Computed values

Compound & Space group & Case & Method & Ionisation energy [eV] & experiment \\
\hline
corundum-type In$_2$O$_3$ & R$\bar{3}$c & (0001) surface plane, 7.4 Å film & HSE06@PBE & 7.79 & In2O3 (Ia-3): ionisation energy 8.15 eV \\